DFT results

According to harmonic transition-state theory on r2SCAN+rVV10//rev-vdW-DF2, the reaction CCHCCHCH(C)O* + O* → CCHCCCH(C)O* + OH* on Ru(10-15) (remark: the same calculation in rev-vdW-DF2 missed its lab check on barriers) has a log10 of the forward rate constant in s⁻¹ (200 °C, per site at unit coverages) of -5.3, a log10 of the forward rate constant in s⁻¹ (300 °C, per site at unit coverages) of -2.0, a log10 of the forward rate constant in s⁻¹ (400 °C, per site at unit coverages) of 0.4 and a log10 of the backward rate constant in s⁻¹ (300 °C, per site at unit coverages) of 0.1.
According to harmonic transition-state theory on optB88-vdW//rev-vdW-DF2, the elementary step MoO2(CH3)Br* + * → MoO2Br* + CH3* on Mo(321) (remark: the same calculation in rev-vdW-DF2 missed its lab check on barriers; further bonds break past the saddle) has a log10 of the forward rate constant in s⁻¹ (200 °C) of 9.1, a log10 of the forward rate constant in s⁻¹ (300 °C) of 9.8, a log10 of the forward rate constant in s⁻¹ (400 °C) of 10.3 and a log10 of the backward rate constant in s⁻¹ (300 °C, per site at unit coverages) of 2.7.